Simulation summary

[PBE0] rhombohedral alite (C3S): formation energy from the elements = -3.10 eV/atom [experimental value: formation enthalpy = -700.6 kcal/mol, or -3.376 eV/atom (hatrurite)]